formula; case; functional; remark; result
monoclinic (P21/c) ZrO2 with Si on 6.25% of the cation sites and Ce on 6.25% of the cation sites; stress-free, one quasi-random Zr28Si2Ce2O64 cell; r2SCAN; the monoclinic phase is strongly distorted; "ε_r^S (static, mean) 20.3; lowest principal clamped static permittivity ε^S 17.6; intermediate principal static dielectric constant at constant strain 20.3; highest principal static relative permittivity at constant strain 23.0"
polar Pca2₁ HfO2 with cation-site fractions of 3.12% Ca and 6.25% Nb; stress-free, one quasi-random Hf29Nb2CaO64 cell; PBEsol; -; "ε_r^S (static, mean) 23.4; static relative permittivity ε_r along the long axis a at constant strain 21.0; ε_b at fixed strain (static) 26.1; static dielectric constant parallel to the polarization axis c at constant strain 23.1"
polar Pca2₁ phase of Hf0.5Zr0.5O2 with 6.25 cat.% Al and compensating vacancies on 1.56% of O sites; (001) film at 0% biaxial strain, one quasi-random Hf15Zr15Al2O63 cell; r2SCAN; not checked against measurements; "ε_r^S (static, mean) 25.8; ε_⊥ (static, normal to the film plane, fixed strain) 30.1; average high-frequency dielectric constant ε_∞ 4.76; static relative permittivity ε_r along the long axis a at constant strain 20.5; ε_b at fixed strain (static) 26.9; static dielectric constant parallel to the polarization axis c at constant strain 30.1"
polar Pca2₁ phase of HfO2 with 12.5 cat.% Lu and compensating vacancies on 3.12% of O sites; stress-free, one quasi-random Hf28Lu4O62 cell; LDA; -; "ε_r^S (static, mean) 22.7; static relative permittivity ε_r along the long axis a at constant strain 19.6; ε_b at fixed strain (static) 22.8; static dielectric constant parallel to the polarization axis c at constant strain 25.9"